According to PBE+D3(BJ), Sb₂SSeTe [R3m, #160] (+0.75% biaxial strain in the (0001) plane) has a mean electron mass of 0.24 electron masses. At the WC level, ordered Mg₀.₅Zn₀.₅O [P-4m2, #115] (-2.4% biaxial strain in the (110) plane, other dimensions held) shows a mean electron mass of 0.26 electron masses. According to GGA-PBE, a sheet of Ge4SeS7 has a mean electron mass of 0.29 electron masses. According to GGA-PBE, a sheet of CdZnCl4 (+2.4% biaxial strain in its plane) has a mean electron mass of 0.46 electron masses.